First-principles data

LiBaAs (P-6m2), As vacancy, in the growth that favours it most / r2SCAN+rVV10 with HSE06 band edges (remark: further charges may be stable) / E_f(q = +3, EF = E_VBM) -0.92 eV / E_f(q = +2, EF = E_VBM) -0.95 eV / E_f(q = +1, EF = E_VBM) -0.24 eV / E_f(q = 0, EF = E_VBM) 0.97 eV
W2SeS3 (Pm), Nb on W's site, site 1a at 0 0 0, in the growth that favours it most / r2SCAN+rVV10 with HSE06 band edges / E_f(q = 0, EF = E_VBM) 0.32 eV / E_f(q = -1, EF = E_VBM) 0.41 eV